Computed values

Q: What does PBE0-D3(BJ)//ωB97X-D3(BJ) give for the dissociative attachment of a free electron to SiFBr2I (gas phase, products SiFBrI⁻ and Br) (remark: not checked against measurements)?
A: The Eth (thermochemical, 0 K) is 0.85 eV.

Q: What does PBE0-D3(BJ)//ωB97X-D3(BJ) give for gas-phase SiCl3⁺ formation via e⁻ + Ti(SiCl3)Cl3 → TiCl3 + SiCl3⁺ + 2e⁻ (remark: not checked against measurements)?
A: The Eth (thermochemical, 0 K) is 9.64 eV.

Q: What does ωB97M-V//ωB97X-D3(BJ) give for the gas-phase ion-pair formation e⁻ + GeH3(OSiMe3) → GeH2(OSiMe3)⁺ + H⁻ + e⁻ (remark: not checked against measurements)?
A: The Eth (thermochemical, 0 K) is 9.72 eV.

Q: What does ωB97M-V//ωB97X-D3(BJ) give for the gas-phase dissociative ionization e⁻ + Sn(OtBu) → Sn + OtBu⁺ (rearranged) + 2 e⁻ (remark: not checked against measurements; an atom's spin-orbit lowering may be too small)?
A: The Eth (thermochemical, 0 K) is 9.03 eV.